Computed values

Calculations on triclinic In(IO3)2(OH)·H2O [P-1, No. 2] with r²SCAN+rVV10 yield a separation between the STH level and the top of the valence band of 2.55 eV and a self-trapping energy for holes of 0.89 eV.
With r2SCAN, we obtain for orthorhombic V5Mn6Ga [Immm, No. 71] a degree of elongation of the equilibrium particle shape of 1.02, a flatness of the Wulff polyhedron of 1.02, an area-averaged γ of the equilibrium crystal shape (ECS) of 2.06 J m⁻², a formation energy at a particle size of 5 nm of -0.040 eV/atom and an equilibrium morphology sphericity of 0.95.
With r2SCAN, we obtain for SrMoO3 [Imma] a site magnetic moment (max.) of 0.80 μ_B, a μ0M of 0.00 T, an abs((N_↑ − N_↓)/(N_↑ + N_↓)) at EF of 0.00 % and a min(E_non-FM) − EFM of -110 meV per magnetic atom.
With r2SCAN, we obtain for triclinic Ba4Au7(BF4)F28 [P1, No. 1] an incompressibility of 27 GPa.
Calculations on triclinic Ni2Rh13 [P-1, No. 2] with r2SCAN yield a net magnetic moment μ of 0.8 μB/atom.
Calculations on layered lithium niobite with r²SCAN+rVV10 yield a net magnetic moment μ of 0.0 μB/atom.
Calculations on tetragonal VNi4Pt4 [I4/mmm, No. 139] with r2SCAN yield an incompressibility of 242 GPa.
With r2SCAN, we obtain for high-temperature barium metasilicate(001) a surface energy σ of 0.5 J m⁻².